First-principles data

formula; symmetry; theory; remark; highest zone-center phonon [cm⁻¹]
Cs₃TeF; Pm3̄m, #221; DFT (r2SCAN); without LO-TO splitting; 165